First-principles data

When monoclinic Tl₂(SeO₃)₃ [P2₁/c, monoclinic] is calculated with r2SCAN+rVV10, the electrons per atom (filled shells, Tl 6s) is 0.8, the band centre from the valence band top (filled shells, Tl 6s) is -5.31 eV, the electrons per atom (filled shells, Tl 6p) is 0.8, the band centre from the valence band top (filled shells, Tl 6p) is -3.45 eV, the electrons per atom (filled shells, Se 4p) is 2.1 and the band centre from the valence band top (filled shells, Se 4p) is -4.36 eV.

When Ga2Al2Sn [P4/mbm] is calculated with DFT (r2SCAN), the electrons per atom (filled shells, Ga 4s) is 1.2, the band centre from the Fermi level (filled shells, Ga 4s) is -5.91 eV, the electrons per atom (filled shells, Ga 4p) is 2.1, the band centre from the Fermi level (filled shells, Ga 4p) is -4.10 eV, the electrons per atom (filled shells, Al 3p) is 1.8 and the band centre from the Fermi level (filled shells, Al 3p) is -4.80 eV.

When HoCo3Ga2 [P6/mmm] is calculated with DFT (r2SCAN), the electrons per atom (filled shells, Ho 5d) is 2.2, the band centre from the Fermi level (filled shells, Ho 5d) is -2.81 eV, the electrons per atom (filled shells, Co 3d) is 7.8, the band centre from the Fermi level (filled shells, Co 3d) is -2.36 eV, the electrons per atom (filled shells, Ga 4s) is 1.1 and the band centre from the Fermi level (filled shells, Ga 4s) is -7.36 eV.

We ran DFT (r2SCAN) on Mg18In11 [Cm] and found that its electrons per atom (filled shells, In 5s) is 1.4, its band centre from the Fermi level (filled shells, In 5s) is -5.76 eV, its electrons per atom (filled shells, In 5p) is 3.1 and its band centre from the Fermi level (filled shells, In 5p) is -3.00 eV.

When MnPd4Bi [C2/m] is calculated with DFT (r2SCAN), the electrons per atom (filled shells, Mn 3d) is 5.4, the band centre from the Fermi level (filled shells, Mn 3d) is -3.45 eV, the electrons per atom (filled shells, Pd 4d) is 9.4, the band centre from the Fermi level (filled shells, Pd 4d) is -2.77 eV, the electrons per atom (filled shells, Bi 6s) is 1.7 and the band centre from the Fermi level (filled shells, Bi 6s) is -11.59 eV.

We ran DFT (r2SCAN) on hexagonal Ti₃Nb₃Ge₂Si [P6̄2m, hexagonal] and found that its electrons per atom (filled shells, Ti 3d) is 2.9, its band centre from the Fermi level (filled shells, Ti 3d) is -2.12 eV, its electrons per atom (filled shells, Nb 4d) is 4.4, its band centre from the Fermi level (filled shells, Nb 4d) is -2.34 eV, its electrons per atom (filled shells, Ge 4s) is 1.3 and its band centre from the Fermi level (filled shells, Ge 4s) is -9.69 eV.

We ran DFT (r2SCAN) on orthorhombic Ca₂TaN₃ [Cmc2₁, orthorhombic] and found that its electrons per atom (filled shells, Ta 5d) is 2.8, its band centre from the valence band top (filled shells, Ta 5d) is -3.21 eV, its electrons per atom (filled shells, N 2p) is 4.4 and its band centre from the valence band top (filled shells, N 2p) is -2.15 eV.

We ran r2SCAN+U on triclinic CrV(PO₄)₂F₂ [P1̄, triclinic] and found that its electrons per atom (filled shells, O 2p) is 4.9, its band centre from the valence band top (filled shells, O 2p) is -3.78 eV, its electrons per atom (filled shells, F 2p) is 5.5 and its band centre from the valence band top (filled shells, F 2p) is -5.10 eV.

We ran DFT (r2SCAN) on monoclinic Dy₂Mo₃Si₄ [P2₁/c, monoclinic] and found that its electrons per atom (filled shells, Dy 5d) is 2.4, its band centre from the Fermi level (filled shells, Dy 5d) is -3.02 eV, its electrons per atom (filled shells, Mo 4d) is 5.4, its band centre from the Fermi level (filled shells, Mo 4d) is -2.60 eV, its electrons per atom (filled shells, Si 3p) is 2.7 and its band centre from the Fermi level (filled shells, Si 3p) is -3.58 eV.

When triclinic C₂₆H₂₈O₂S₄ [P1̄, triclinic] is calculated with r2SCAN+rVV10, the electrons per atom (filled shells, C 2p) is 2.8, the band centre from the valence band top (filled shells, C 2p) is -5.59 eV, the electrons per atom (filled shells, H 1s) is 0.7, the band centre from the valence band top (filled shells, H 1s) is -5.87 eV, the electrons per atom (filled shells, O 2p) is 4.5 and the band centre from the valence band top (filled shells, O 2p) is -4.72 eV.

We ran DFT (r2SCAN) on monoclinic silver lanthanum tungstate [C2/m, monoclinic] and found that its electrons per atom (filled shells, Ag 4d) is 9.9, its band centre from the valence band top (filled shells, Ag 4d) is -1.13 eV, its electrons per atom (filled shells, La 5d) is 1.0, its band centre from the valence band top (filled shells, La 5d) is -3.56 eV, its electrons per atom (filled shells, La 4f) is 0.2 and its band centre from the valence band top (filled shells, La 4f) is -2.52 eV.

We ran DFT (r2SCAN) on monoclinic Sc₂Ni₂Zn₃ [C2/m, monoclinic] and found that its electrons per atom (filled shells, Sc 3d) is 2.1, its band centre from the Fermi level (filled shells, Sc 3d) is -1.91 eV, its electrons per atom (filled shells, Ni 3d) is 9.0, its band centre from the Fermi level (filled shells, Ni 3d) is -1.87 eV, its electrons per atom (filled shells, Zn 3d) is 9.9 and its band centre from the Fermi level (filled shells, Zn 3d) is -7.48 eV.